crystal, space group, theory, result
Y3MgIn2, Cmmm, DFT-r2SCAN, PDOS(EF) of yttrium 4d orbitals per eV per atom of Y 0.94; PDOS(EF) of indium 5s orbitals per eV per atom of In 0.018; PDOS(EF) of indium 5p orbitals per eV per atom of In 0.21
HgSb2, Cmcm, r²SCAN+rVV10, PDOS(EF) of mercury 5d orbitals per eV per atom of Hg 0.017; PDOS(EF) of antimony 5s orbitals per eV per atom of Sb 0.036; PDOS(EF) of antimony 5p orbitals per eV per atom of Sb 0.38
Rh2SrTa, "P4/mmm, tetragonal", DFT-r2SCAN, PDOS(EF) of strontium 4d orbitals per eV per atom of Sr 0.71; PDOS(EF) of tantalum 5d orbitals per eV per atom of Ta 1.05; PDOS(EF) of rhodium 4d orbitals per eV per atom of Rh 0.50
CuMnNiZn, "F-43m, cubic", DFT-r2SCAN, PDOS(EF) of manganese 3d orbitals per eV per atom of Mn 0.42; PDOS(EF) of nickel 3d orbitals per eV per atom of Ni 0.62; PDOS(EF) of copper 3d orbitals per eV per atom of Cu 0.12; PDOS(EF) of zinc 3d orbitals per eV per atom of Zn 0.010
Au2GaHf, "I4/mmm, tetragonal", DFT-r2SCAN, PDOS(EF) of gold 5d orbitals per eV per atom of Au 0.098; PDOS(EF) of hafnium 5d orbitals per eV per atom of Hf 0.74; PDOS(EF) of gallium 4s orbitals per eV per atom of Ga 0.11; PDOS(EF) of gallium 4p orbitals per eV per atom of Ga 0.27
AlGaNiPd, "P4mm, tetragonal", DFT-r2SCAN, PDOS(EF) of nickel 3d orbitals per eV per atom of Ni 0.44; PDOS(EF) of palladium 4d orbitals per eV per atom of Pd 0.21; PDOS(EF) of gallium 4s orbitals per eV per atom of Ga 0.057; PDOS(EF) of gallium 4p orbitals per eV per atom of Ga 0.26; PDOS(EF) of aluminum 3p orbitals per eV per atom of Al 0.24
Ca3Cu3Zn, "Cmcm, orthorhombic", DFT-r2SCAN, PDOS(EF) of calcium 3d orbitals per eV per atom of Ca 0.50; PDOS(EF) of copper 3d orbitals per eV per atom of Cu 0.066; PDOS(EF) of zinc 3d orbitals per eV per atom of Zn 0.007
Ni12Si3V, "P4/mmm, tetragonal", DFT-r2SCAN, PDOS(EF) of vanadium 3d orbitals per eV per atom of V 0.85; PDOS(EF) of nickel 3d orbitals per eV per atom of Ni 0.27; PDOS(EF) of silicon 3p orbitals per eV per atom of Si 0.17
Sb2Se, P-3m1, r²SCAN+rVV10, PDOS(EF) of antimony 5s orbitals per eV per atom of Sb 0.006; PDOS(EF) of antimony 5p orbitals per eV per atom of Sb 0.048; PDOS(EF) of selenium 4p orbitals per eV per atom of Se 0.015
Au2CaGaGe, "P4/nmm, tetragonal", DFT-r2SCAN, PDOS(EF) of calcium 3d orbitals per eV per atom of Ca 0.39; PDOS(EF) of gold 5d orbitals per eV per atom of Au 0.13; PDOS(EF) of gallium 4s orbitals per eV per atom of Ga 0.055; PDOS(EF) of gallium 4p orbitals per eV per atom of Ga 0.44; PDOS(EF) of germanium 4s orbitals per eV per atom of Ge 0.047; PDOS(EF) of germanium 4p orbitals per eV per atom of Ge 0.63
Ca5Cu4, "P21/c, monoclinic", DFT-r2SCAN, PDOS(EF) of calcium 3d orbitals per eV per atom of Ca 0.43; PDOS(EF) of copper 3d orbitals per eV per atom of Cu 0.044
Ga8NiPd2, "C2/m, monoclinic", DFT-r2SCAN, PDOS(EF) of nickel 3d orbitals per eV per atom of Ni 0.24; PDOS(EF) of palladium 4d orbitals per eV per atom of Pd 0.15; PDOS(EF) of gallium 4s orbitals per eV per atom of Ga 0.072; PDOS(EF) of gallium 4p orbitals per eV per atom of Ga 0.20